{"formula": "perovskite phase of BiScO3", "case": "T = 0 K, single domain, constant-strain conditions, stress-free R3c geometry, pseudo-cubic c ≥ b ≥ a", "xc": "PBEsol", "remark": "not checked against measurements; the cell is polar, so this may be a frozen ferroelectric's response", "static dielectric constant along a": 41.7, "b-axis static k value": 41.7, "static k value in the c direction": 41.9}